Calculated properties

| compound | space group | system | functional | remark | result |
|---|---|---|---|---|---|
| In2Ga2S5Se | C2 | (100) surface, 9.3 Å film | r²SCAN | doubtful: the cells may differ in a second way, such as a distortion that only some of them made, so their differences needn't come from the stated change | ionization potential 6.48 eV |
| NbF$_4$ | No. 139 | 2D sheet, 2-layer stack | HSE06+D3(BJ) | - | E$_{vac}$ − E$_F$ 5.61 eV |
| SO3 | P21/c | H substituting for O (site 1 of 3), 1 in 24 | rVV10 | - | net μ$_{spin}$ per cell 1 μ_B; maximum local spin moment 0.177 μ_B |
| Nb$_5$Ga$_4$ | No. 193 | Si$_{Ga}$ center (9-fold site), 1-in-16 replacement | r2SCAN+SOC | - | near-Fermi-level density of states (DOS, window half-width ≈ 0.4 eV) 0.436 states/eV per atom |